DFT results

We ran DFT (PBEsol) on Sc5GaN6 (space group P-62m, hexagonal) and found that its mean electron mass is 0.44 electron masses. We ran r²SCAN+rVV10 on BiSbSTe2 (space group R3m, rhombohedral) and found that its mean electron mass is 0.24 electron masses. When Ca2I3Br (space group C2/m, monoclinic) is calculated with DFT (PBEsol), the mean electron mass is 0.65 electron masses. We ran DFT (PBEsol) on Al4In2P3As3 (space group Cm, monoclinic) and found that its mean electron mass is 0.33 electron masses. We ran rVV10 on Hf2ZrS2Se4 (space group Cm, monoclinic) (remark: doubtful) and found that its mean electron mass is 0.55 electron masses. When GaTeCl (space group Pnnm, orthorhombic) is calculated with PBE+D3, the mean electron mass is 0.49 electron masses. When Y3LuN4 (space group Pm-3m) is calculated with MS2, the mean electron mass is 0.18 electron masses. We ran r²SCAN+rVV10 on Zn4TiSiO8 (space group F-43m, cubic) and found that its mean electron mass is 0.34 electron masses. We ran r2SCAN meta-GGA on Cd4Mg2Zn2Se3Te5 (space group Pm, monoclinic) and found that its mean electron mass is 0.13 electron masses. We ran PBE+D3(BJ) on a two-dimensional structure of HfZrS2Se2 (space group P2/m, monoclinic) (N = 2 layers) and found that its mean electron mass is 0.38 electron masses. When Sn3PtSe2S6 (space group R-3m, rhombohedral) is calculated with WC, the mean electron mass is 0.63 electron masses. When Al5PSb4 (space group Imm2, orthorhombic) is calculated with DFT (PBEsol), the mean electron mass is 0.41 electron masses.